Relaxed structures from a DFT study of S on O's site near the interface of amorphous HfO2 on monolayer WS2

They can include metastable forms and reference structures, such as a clean host or a free molecule. Learned potentials proposed many of the starting structures, and made any amorphous part.

A periodic cell (H16Hf92O191S65W32, charge +2), relaxed in HSE06+D3(BJ):
396
Lattice="12.6809 10.9819 0 -12.6808 10.9819 0 0 0 19.6542" pbc="T T T"
S -0.158 20.773 1.443
S 1.414 1.55 1.487
S -1.759 1.556 1.49
S -3.349 4.272 1.496
S -0.18 4.284 1.474
S 2.995 4.305 1.492
S -8.123 7.049 1.528
S -4.957 7.03 1.479
S -1.771 7.023 1.454
S 7.735 7.036 1.472
S 1.403 7.052 1.462
S 4.568 7.074 1.501
S -9.672 9.79 1.478
S -6.529 9.794 1.503
S -3.35 9.809 1.478
S -0.165 9.808 1.451
S 3 9.813 1.487
S 6.149 9.81 1.504
S 9.332 9.803 1.465
S -8.107 12.542 1.484
S -4.944 12.536 1.477
S -1.757 12.546 1.505
S 1.41 12.54 1.507
S 4.559 12.545 1.515
S 7.722 12.536 1.483
S -6.524 15.275 1.488
S -3.34 15.259 1.498
S -0.169 15.263 1.502
S 2.987 15.274 1.536
S 6.144 15.27 1.511
S -1.759 17.996 1.46
S 1.417 18.009 1.488
W -0.18 0.617 3.024
W -1.759 3.38 3.048
W 1.409 3.393 3.033
W -3.362 6.12 3.017
W -0.177 6.122 3.01
W 2.988 6.145 3.023
W 6.155 6.131 3.033
W -4.942 8.865 3.022
W -1.748 8.867 2.988
W 1.406 8.877 3.013
W 7.739 8.869 3.015
W -9.679 11.617 3.033
W -6.522 11.624 3.039
W -3.36 11.626 3.028
W -0.178 11.611 3.042
W 9.319 11.62 3.016
W -8.105 14.369 3.041
W -4.94 14.364 3.034
W 7.74 14.36 3.043
W -3.358 17.106 3.019
W -0.176 17.104 3.035
W -1.746 19.845 2.984
W 1.413 19.852 3.015
W -6.526 6.126 3.055
W -8.106 8.879 3.056
W 4.572 8.888 3.05
W 2.981 11.624 3.065
W 6.151 11.624 3.057
W -1.761 14.368 3.061
W 1.401 14.358 3.077
W 4.572 14.363 3.077
W 2.987 17.109 3.07
S -1.775 7.038 4.534
S -3.335 9.761 4.528
S 9.348 9.76 4.52
S -1.779 18.03 4.548
S -0.172 20.742 4.545
S 1.404 1.547 4.551
S -3.351 4.301 4.59
S -0.172 4.309 4.585
S 2.996 4.335 4.575
S -8.101 7.049 4.614
S -4.929 7.046 4.583
S 1.401 7.048 4.567
S 4.574 7.048 4.587
S 7.744 7.048 4.573
S -9.701 9.79 4.589
S -6.508 9.791 4.597
S -0.174 9.765 4.553
S 2.975 9.78 4.596
S 6.172 9.783 4.599
S -8.101 12.537 4.588
S -4.942 12.537 4.588
S -1.786 12.519 4.595
S 1.382 12.517 4.609
S 4.57 12.528 4.622
S 7.747 12.53 4.592
S 10.897 12.506 4.574
S -6.52 15.287 4.587
S -3.362 15.29 4.592
S -0.184 15.294 4.612
S 2.99 15.281 4.632
S 6.169 15.282 4.609
S 1.397 18.037 4.594
H -1.306 7.905 6.635
H 8.868 9.934 6.738
H -3.672 10.097 6.677
S 2.226 2.307 6.866
H -1.389 18.4 6.903
H -3.802 3.373 7.131
O -0.554 7.828 7.227
O 11.799 10.574 7.238
O -0.845 10.752 7.233
H -3.754 14.426 7.189
O 2.474 13.081 7.292
O -0.922 2.53 7.389
H 6.235 5.401 7.446
O 8.995 10.638 7.374
O -3.577 10.748 7.376
O -0.701 13.587 7.406
H 6.27 16.425 7.416
O -0.558 18.47 7.381
O -5.922 6.269 7.543
Hf 10.563 12.034 7.483
O 6.659 6.265 7.563
O 3.459 6.638 7.636
Hf -2.058 12.225 7.554
O 1.53 15.723 7.68
O 3.59 17.539 7.672
O 5.308 14.862 7.844
O -8.451 9.78 7.909
O 4.302 9.825 7.862
O -3.824 13.8 7.923
O 8.795 13.776 7.901
O -7.456 14.893 7.857
O 1.325 4.848 7.999
O -10.834 9.773 8.004
O 1.918 9.887 7.967
O -7.593 12.054 8.25
Hf 3.483 4.782 8.254
O 5.189 12.094 8.286
Hf 3.54 15.65 8.317
Hf -0.073 6.183 8.386
Hf -9.654 11.449 8.391
Hf 3.126 11.58 8.369
Hf 0.969 13.821 8.402
O -1.756 15.99 8.424
Hf -0.091 20.243 8.435
O 2.752 2.749 8.508
O -1.463 4.831 8.49
O -5.137 8.927 8.524
Hf -0.002 9.533 8.486
Hf 3.194 8.29 8.635
O 7.496 8.909 8.589
Hf 0.036 16.784 8.617
Hf 0.458 3.006 8.705
Hf -6.178 13.569 8.688
Hf 6.596 13.6 8.671
Hf 3.201 19.148 8.652
Hf -6.722 10.182 8.842
Hf 5.973 10.22 8.879
O 1.178 7.705 9.026
O 1.237 18.491 9.101
O -5.253 11.643 9.248
O 0.919 1.157 9.327
Hf -5.47 6.965 9.279
Hf 7.108 6.966 9.3
O 7.496 11.633 9.3
O 0.982 12.039 9.329
O -3.504 6.345 9.396
Hf -3.585 9.992 9.41
O 10.404 11.647 9.411
O -2.249 11.662 9.443
O -1.966 8.793 9.452
Hf 9.063 9.986 9.47
O -3.667 17.385 9.537
O -2.003 19.777 9.451
O -7.395 7.993 9.555
O 5.181 7.99 9.582
O -5.283 15.348 9.609
O 7.483 15.411 9.613
Hf -3.074 4.32 9.67
O 2.93 14.126 9.655
Hf -3.14 15.364 9.688
O 0.501 15.204 9.927
O 3.632 5.204 10.2
O 3.695 16.472 10.206
O -1.361 3.098 10.434
O -0.417 6.424 10.397
O 3.159 11.128 10.356
O -9.569 11.199 10.354
O 0.417 20.696 10.383
O 1.049 3.78 10.532
O 0.417 9.718 10.481
O -6.819 13.478 10.549
O -0.507 17.506 10.513
O 6.016 13.516 10.557
O -1.635 14.148 10.639
O 2.963 8.165 10.738
O -6.951 10.516 10.763
O 5.795 10.538 10.814
O 3.047 19.26 10.758
O -4.222 8.443 10.864
O 8.444 8.535 10.937
Hf -2.483 7.275 10.96
O -4.186 13.573 11.023
O 8.687 13.683 10.974
Hf -2.49 18.294 11.005
O -6.193 6.205 11.131
O 6.367 6.161 11.118
Hf 0.845 7.903 11.22
Hf -11.536 11.501 11.227
Hf 0.841 18.933 11.218
Hf 4.497 6.893 11.316
O -3.856 10.863 11.301
Hf 1.17 11.506 11.256
Hf -2.417 12.506 11.337
Hf 10.351 12.52 11.302
Hf 4.607 17.936 11.298
O -2.378 5.232 11.391
O 8.912 10.933 11.355
Hf -5.627 12.001 11.436
Hf 7.124 12.017 11.442
O -2.448 16.296 11.439
Hf 2.964 14.94 11.522
Hf -5.927 15.089 11.614
Hf 6.849 15.139 11.615
Hf 2.774 3.974 11.733
Hf -0.417 4.63 11.742
Hf -0.506 15.625 11.685
Hf -8.673 10.161 11.89
Hf 4.047 10.2 11.917
O 1.505 16.331 12.01
O 1.491 5.549 12.091
O -1.054 8.138 12.13
O -0.626 0.763 12.235
O -0.661 11.747 12.224
O 1.794 13.267 12.157
O -1.058 19.238 12.172
O 1.993 2.131 12.31
O 4.911 15.173 12.343
O -7.845 15.165 12.409
O 5.129 8.52 12.471
O -7.493 8.575 12.509
O -10.641 10.197 12.505
O 2.105 10.252 12.545
Hf -4.423 9.258 12.772
Hf 8.279 9.277 12.831
O -3.397 7.354 13.017
O 6.941 13.393 13.037
O -3.394 18.358 13.047
O -4.463 4.674 13.075
O 1.487 7.909 13.09
O -8.12 11.574 13.052
O 4.585 11.634 13.056
O -5.836 13.367 13.056
O -4.548 15.639 13.053
O 3.77 17.477 13.147
O 1.526 18.824 13.052
O 3.729 6.495 13.191
O -5.561 10.829 13.184
O 7.126 10.846 13.191
O -2.911 12.643 13.31
O 9.846 12.695 13.284
O -0.292 3.534 13.4
O -0.385 14.539 13.414
O -2.728 9.797 13.522
O 9.965 9.818 13.579
O 2.804 14.982 13.735
O -0.496 17.109 13.667
O 2.711 4.067 13.786
O -0.491 6.121 13.751
Hf 1.801 17.024 14.013
Hf 1.749 6.114 14.111
Hf -1.641 7.941 14.095
Hf -1.609 18.901 14.114
O -6.638 5.934 14.228
Hf -1.517 11.345 14.165
Hf 11.17 11.333 14.179
Hf 1.327 13.572 14.195
Hf 1.354 2.51 14.269
O 6.005 5.941 14.26
Hf -4.155 13.985 14.303
Hf 8.579 13.999 14.315
Hf -4.611 6.279 14.447
Hf -7.663 7.71 14.355
Hf 5.009 7.725 14.361
O -5.492 8.295 14.406
O 7.162 8.294 14.399
Hf 1.599 9.466 14.438
Hf -4.633 17.247 14.428
Hf 1.611 20.392 14.42
Hf 4.627 4.478 14.528
O -0.438 9.596 14.524
Hf -6.78 11.862 14.466
Hf 5.934 11.873 14.483
Hf 4.657 15.439 14.492
O -0.42 20.561 14.578
O 1.714 11.521 14.722
O -10.936 11.466 14.759
O -9.115 9.073 14.867
O 3.55 9.075 14.878
O -2.656 6.201 15.2
O -7.915 13.464 15.172
O 4.812 13.469 15.173
Hf -1.115 15.745 15.188
O -2.694 17.126 15.166
Hf -1.107 4.789 15.3
O -0.225 1.706 15.405
O 0.934 4.552 15.437
O -0.241 12.73 15.381
O 0.947 15.527 15.351
O 1.366 18.492 15.399
O -2.454 3.257 15.489
O 3.427 5.86 15.541
O 1.281 7.563 15.453
O -2.499 14.238 15.465
O -4.877 15.495 15.537
O 3.461 16.82 15.495
O -4.831 4.529 15.552
O -5.163 12.76 15.555
O 7.552 12.771 15.556
O -6.969 10.295 15.694
O 5.712 10.304 15.689
O -2.497 11.514 15.841
O -2.686 8.707 15.915
O 9.938 8.687 15.912
O 10.189 11.506 15.853
O 2.258 2.558 16.187
O 2.268 13.564 16.153
O -7.432 7.793 16.381
O 5.243 7.814 16.387
O -0.702 17.534 16.404
O -4.824 6.943 16.517
O 7.843 6.922 16.495
O -0.688 6.465 16.597
Hf -5.618 8.898 16.606
Hf 7.065 8.885 16.619
O -7.407 15.474 16.639
O 5.301 15.48 16.627
O -11.031 9.624 16.696
O 1.652 9.671 16.699
Hf -11.392 11.647 16.799
Hf 1.289 11.702 16.77
Hf -8.781 9.474 16.882
Hf 3.895 9.496 16.887
Hf -1.445 2.042 17.101
Hf -1.459 13.069 17.062
Hf -8.442 13.402 17.147
Hf 4.243 13.424 17.134
Hf -2.513 18.071 17.138
Hf -2.496 7.127 17.18
O -4.596 10.508 17.184
O 8.078 10.51 17.182
O -0.856 15.064 17.172
O -0.857 4.022 17.258
Hf 0.834 7.717 17.347
O 3.349 11.509 17.345
Hf 1.226 14.958 17.326
Hf 0.823 18.681 17.273
Hf 1.223 3.955 17.388
Hf -5.465 5.066 17.365
Hf -2.412 10.189 17.397
Hf 10.248 10.151 17.396
O -0.61 11.116 17.446
O -9.336 11.478 17.363
Hf -5.48 16.04 17.356
Hf 3.794 5.965 17.515
O 12.063 11.066 17.47
Hf -4.927 12.523 17.526
Hf 7.758 12.529 17.534
Hf 3.813 16.951 17.476
O 3.062 7.9 17.847
O 3.08 18.864 17.84
O 1.652 5.897 17.937
O 5.818 12.547 17.946
O 1.625 16.89 17.879
O -1.045 8.477 17.988
O -6.867 12.531 17.955
O 0.54 13.199 18.047
O -1.081 19.4 17.975
O 0.557 2.162 18.077
O 3.257 3.962 18.095
O 3.255 14.972 18.07
O -7.025 9.42 18.169
O 5.652 9.434 18.171
O -2.937 12.247 18.217
O 9.742 12.223 18.235
O -4.853 14.406 18.157
O 7.843 14.411 18.162
O -3.512 5.66 18.265
O -3.682 8.526 18.312
O 8.952 8.494 18.281
O -3.532 16.636 18.262
O -7.007 6.077 18.544
O 5.674 6.078 18.544
H -6.842 10.286 18.55
H 5.843 10.299 18.554
H -3.133 4.877 18.672
H -3.168 15.855 18.686
H -6.854 6.865 19.07
H 5.838 6.854 19.084
H 8.816 8.305 19.21
H -3.813 8.378 19.248

A periodic cell (H16Hf92O191S65W32, charge +1, net moment 1 μB), relaxed in HSE06+D3(BJ):
396
Lattice="12.6809 10.9819 0 -12.6808 10.9819 0 0 0 19.6542" pbc="T T T"
S -0.091 9.819 1.442
S -1.688 1.572 1.516
S 1.477 1.569 1.507
S -3.277 4.287 1.51
S -0.11 4.299 1.491
S 3.057 4.322 1.497
S -4.886 7.042 1.483
S -1.699 7.034 1.456
S -8.054 7.07 1.538
S 1.473 7.062 1.465
S 4.638 7.095 1.506
S 7.803 7.06 1.476
S -9.61 9.811 1.494
S -6.463 9.803 1.494
S -3.278 9.818 1.461
S 3.074 9.83 1.486
S 6.223 9.831 1.512
S 9.405 9.829 1.486
S -8.046 12.558 1.479
S -4.872 12.557 1.456
S -1.682 12.564 1.486
S 1.485 12.561 1.498
S 4.635 12.566 1.52
S 7.797 12.555 1.501
S -6.458 15.3 1.481
S -3.268 15.283 1.487
S -0.095 15.288 1.498
S 3.062 15.299 1.54
S 6.217 15.289 1.521
S -1.687 18.024 1.468
S 1.487 18.036 1.501
S -0.089 20.799 1.47
W -3.289 6.14 3.024
W -0.107 6.141 3.021
W 3.058 6.164 3.029
W 6.224 6.151 3.034
W -4.869 8.884 3.016
W -1.677 8.884 2.981
W 1.478 8.893 3.009
W 7.808 8.888 3.027
W -9.609 11.641 3.049
W -6.445 11.64 3.018
W -3.287 11.642 3.005
W -0.108 11.627 3.027
W 9.389 11.642 3.043
W -8.033 14.388 3.036
W -4.87 14.382 3.018
W -1.691 14.384 3.049
W -3.29 17.124 3.017
W -0.107 17.122 3.04
W -1.678 19.864 3.004
W 1.482 19.873 3.037
W -0.11 0.639 3.054
W -1.688 3.401 3.067
W 1.48 3.411 3.054
W -6.456 6.146 3.063
W -8.036 8.9 3.063
W 4.643 8.907 3.055
W 3.051 11.643 3.062
W 6.221 11.644 3.067
W 1.471 14.377 3.072
W 4.642 14.383 3.083
W 7.809 14.38 3.057
W 3.057 17.13 3.08
S -1.704 7.068 4.541
S -3.262 9.786 4.517
S -0.105 9.782 4.545
S 9.412 9.775 4.54
S -1.715 1.554 4.606
S 1.492 1.578 4.586
S -3.282 4.327 4.603
S -0.103 4.336 4.601
S 3.075 4.354 4.579
S -8.029 7.072 4.622
S -4.857 7.072 4.586
S 1.472 7.072 4.574
S 4.645 7.067 4.593
S 7.814 7.06 4.578
S -9.624 9.811 4.604
S -6.43 9.817 4.59
S 3.041 9.8 4.594
S 6.238 9.802 4.608
S -1.719 12.53 4.576
S 1.446 12.532 4.598
S 4.633 12.547 4.627
S -8.002 12.551 4.573
S -4.866 12.553 4.566
S 7.809 12.553 4.61
S -6.445 15.301 4.581
S -3.292 15.3 4.581
S -0.119 15.305 4.607
S 3.057 15.297 4.636
S 6.237 15.305 4.619
S -1.714 18.039 4.554
S 1.465 18.05 4.607
S -0.104 20.758 4.571
H -3.651 10.1 6.695
H 9.027 10.089 6.701
S -10.034 13.197 6.75
H -1.382 7.477 6.884
H -1.406 18.379 6.935
H -3.671 3.401 7.179
O -0.863 10.661 7.245
H -3.706 14.385 7.167
O 11.874 10.629 7.296
O 2.488 13.051 7.257
O -0.644 2.555 7.437
O -0.551 7.547 7.361
O -3.592 10.776 7.372
O 9.124 10.764 7.376
O -0.663 13.544 7.355
H 6.287 16.407 7.422
O -0.557 18.46 7.377
O -5.945 6.275 7.546
H -6.4 16.389 7.451
O 6.695 6.274 7.568
Hf 10.7 12.15 7.578
Hf -2.021 12.188 7.564
O 1.555 15.729 7.639
O 3.626 17.54 7.63
O 1.503 4.794 7.713
O 3.57 6.633 7.651
O 4.273 9.807 7.846
O -7.413 14.841 7.831
O 5.322 14.842 7.805
O -8.417 9.722 7.914
O -3.766 13.775 7.915
O 8.936 13.781 7.933
O -10.8 9.7 7.999
O 1.873 9.807 7.964
Hf 3.541 4.751 8.285
Hf 3.077 11.525 8.347
O -7.589 12.015 8.316
O 5.156 12.072 8.281
Hf 3.569 15.653 8.278
O -1.687 4.997 8.384
Hf -0.064 9.334 8.406
Hf -9.623 11.35 8.421
Hf 1.001 13.828 8.35
O -1.719 15.958 8.374
Hf -0.078 20.219 8.434
O -5.148 8.944 8.526
O 7.531 8.968 8.51
Hf 0.908 2.94 8.561
Hf 0.042 5.899 8.61
Hf 3.203 8.248 8.642
Hf 0.062 16.771 8.594
Hf -6.16 13.545 8.698
Hf 6.579 13.568 8.68
Hf 3.23 19.097 8.682
Hf -6.729 10.164 8.905
Hf 5.947 10.209 8.867
O 1.235 7.577 9.093
O 1.264 18.445 9.099
O 1.103 1.087 9.282
Hf -5.5 6.996 9.277
Hf 7.161 7.04 9.272
O -5.239 11.633 9.28
O 7.478 11.639 9.275
O 1.031 12.092 9.309
O -2.006 8.829 9.426
Hf -3.608 10.034 9.429
Hf 9.07 10.036 9.436
O -2.007 19.797 9.424
O 2.892 3.162 9.541
O -3.588 6.416 9.463
O -2.256 11.691 9.455
O 10.45 11.681 9.469
O -3.63 17.378 9.474
O -7.407 8.012 9.607
O 5.254 8.067 9.576
O 2.948 14.162 9.614
O -5.24 15.308 9.583
Hf -3.112 15.357 9.64
O 7.47 15.364 9.588
Hf -3.087 4.393 9.652
O 0.539 15.208 9.92
O 0.517 4.301 9.979
O 3.665 5.486 10.192
O 3.675 16.512 10.158
O 3.138 11.153 10.348
O 0.376 9.754 10.362
O -9.529 11.089 10.379
O 0.428 20.647 10.377
O -0.498 6.567 10.512
O 5.94 13.51 10.544
O -0.528 17.498 10.472
O -1.58 3.181 10.632
O -6.78 13.486 10.563
O -1.612 14.152 10.614
O 3.025 8.274 10.762
O -6.919 10.518 10.831
O 5.755 10.557 10.799
O 3.039 19.211 10.806
O -4.25 8.523 10.889
O 8.424 8.523 10.877
Hf -2.492 7.347 10.974
O 8.538 13.613 11.047
Hf -2.499 18.301 10.968
O -6.193 6.185 11.116
O 6.443 6.187 11.078
O -4.166 13.597 11.064
Hf 0.834 8.014 11.205
Hf -11.537 11.449 11.223
Hf 1.148 11.516 11.21
Hf 0.857 18.87 11.215
Hf 4.573 6.952 11.299
O -3.835 10.905 11.338
O 8.855 10.91 11.339
Hf 4.605 17.887 11.342
O -2.451 5.337 11.411
Hf 7.081 12.029 11.448
Hf -2.407 12.523 11.356
Hf 10.286 12.535 11.358
O -2.455 16.296 11.408
Hf 2.938 3.936 11.493
Hf -5.61 12.021 11.469
Hf 2.915 14.967 11.467
Hf -5.862 15.113 11.586
Hf 6.831 15.12 11.589
Hf -0.52 4.691 11.736
Hf -0.517 15.629 11.661
Hf -8.652 10.127 11.935
Hf 4.009 10.169 11.88
O 1.509 5.325 12.031
O 1.484 16.404 11.98
O 1.782 2.255 12.102
O 1.773 13.279 12.118
O -1.067 19.213 12.148
O -0.654 0.733 12.219
O -1.076 8.28 12.165
O -0.661 11.741 12.228
O -7.814 15.19 12.314
O 4.86 15.24 12.291
O -7.462 8.543 12.523
O 5.193 8.568 12.491
O -10.631 10.218 12.524
O 2.019 10.185 12.476
Hf -4.435 9.272 12.802
Hf 8.249 9.28 12.79
O -3.418 7.378 13.028
O 1.492 7.836 13.046
O -3.421 18.361 13.014
O -4.501 4.654 13.072
O 3.747 6.514 13.147
O -8.142 11.573 13.09
O 4.507 11.58 13.082
O -5.844 13.393 13.079
O 6.838 13.394 13.065
O -4.514 15.643 13.063
O 1.496 18.845 13.069
O -5.559 10.852 13.216
O 7.105 10.851 13.193
O 3.74 17.497 13.184
O -2.889 12.657 13.333
O 9.796 12.659 13.33
O -0.397 3.534 13.409
O -0.386 14.553 13.394
O -0.527 6.106 13.643
O -2.747 9.81 13.566
O 9.938 9.812 13.554
O 2.798 3.963 13.709
O 2.767 14.993 13.698
O -0.5 17.12 13.691
Hf 1.797 6.039 14.009
Hf 1.768 17.032 14.018
Hf -1.643 7.93 14.093
Hf -1.641 18.911 14.082
Hf 1.319 2.562 14.172
O -6.666 5.929 14.22
O 6.015 5.934 14.213
Hf -1.512 11.324 14.169
Hf 11.166 11.325 14.175
Hf 1.311 13.562 14.167
Hf 5.013 7.719 14.34
Hf -4.152 13.987 14.313
Hf 8.526 13.983 14.319
Hf -4.633 6.266 14.433
Hf -7.667 7.713 14.376
O -5.508 8.292 14.43
O 7.169 8.297 14.406
Hf 1.593 9.417 14.396
Hf -4.633 17.253 14.426
Hf 1.593 20.403 14.426
Hf 4.646 4.437 14.475
Hf -6.781 11.854 14.491
Hf 5.882 11.861 14.465
Hf 4.621 15.44 14.468
O -0.439 9.566 14.57
O -0.441 20.552 14.563
O -10.985 11.497 14.701
O 1.69 11.495 14.674
O 3.551 9.077 14.84
O -9.124 9.081 14.858
Hf -1.124 4.758 15.201
O -2.69 6.156 15.166
O -7.893 13.458 15.178
O 4.78 13.474 15.154
Hf -1.123 15.751 15.21
O -2.685 17.156 15.163
O 0.938 4.533 15.334
O -0.245 1.737 15.383
O 1.351 7.506 15.386
O -0.247 12.723 15.37
O 0.933 15.517 15.351
O 1.349 18.492 15.411
O -2.503 3.255 15.488
O -4.874 4.514 15.545
O 3.436 5.799 15.482
O -2.501 14.244 15.482
O -4.87 15.506 15.54
O 3.427 16.79 15.505
O 7.513 12.749 15.561
O -5.157 12.759 15.57
O -6.978 10.28 15.709
O 5.698 10.289 15.693
O -2.499 11.502 15.845
O 10.181 11.503 15.848
O -2.742 8.687 15.913
O 9.95 8.697 15.915
O 2.256 2.564 16.134
O 2.255 13.548 16.125
O -0.698 6.521 16.43
O -7.448 7.784 16.398
O 5.226 7.787 16.366
O -4.842 6.917 16.512
O 7.837 6.932 16.504
O -0.696 17.483 16.477
Hf -5.617 8.88 16.623
Hf 7.052 8.887 16.602
O 1.645 9.644 16.649
O -7.397 15.475 16.621
O 5.277 15.472 16.624
O -11.036 9.648 16.671
Hf -11.403 11.682 16.75
Hf 1.279 11.677 16.727
Hf -8.792 9.482 16.879
Hf 3.884 9.482 16.856
Hf -1.463 2.067 17.07
Hf -2.506 7.093 17.141
Hf -1.458 13.044 17.064
Hf -8.452 13.41 17.133
Hf 4.228 13.414 17.118
Hf -2.502 18.087 17.144
O -0.853 4.062 17.18
O -4.607 10.502 17.199
O 8.07 10.494 17.199
O -0.854 15.031 17.188
Hf 1.223 3.959 17.311
Hf 0.828 7.701 17.261
O -9.346 11.492 17.336
O 3.335 11.489 17.311
Hf 1.22 14.936 17.319
Hf 0.83 18.677 17.285
Hf -5.487 5.05 17.361
Hf -2.424 10.163 17.389
Hf 10.258 10.165 17.397
O -0.612 11.083 17.433
O 12.066 11.094 17.448
Hf -5.483 16.044 17.355
Hf 3.797 5.962 17.457
Hf -4.931 12.522 17.539
Hf 7.74 12.514 17.53
Hf 3.794 16.936 17.478
O 3.055 7.886 17.813
O 3.056 18.867 17.832
O 1.629 5.896 17.863
O 5.798 12.539 17.941
O 1.634 16.871 17.888
O 0.546 2.196 18.04
O -1.062 8.429 17.96
O -6.876 12.538 17.951
O 0.55 13.163 18.029
O -1.053 19.425 17.965
O 3.244 3.975 18.063
O 3.241 14.944 18.07
O -7.042 9.419 18.178
O 5.635 9.398 18.164
O -2.937 12.233 18.222
O 9.738 12.233 18.223
O -4.856 14.409 18.16
O 7.825 14.397 18.162
O -3.522 16.635 18.249
O -3.521 5.645 18.257
O -3.704 8.494 18.294
O 9 8.502 18.311
O 5.654 6.08 18.53
H -6.853 10.288 18.549
O 5.655 17.037 18.55
H 5.827 10.253 18.565
H -3.152 4.86 18.667
H -3.15 15.849 18.656
H 5.801 6.886 19.033
H -6.875 6.838 19.084
H -3.835 8.31 19.224
H 8.875 8.307 19.24
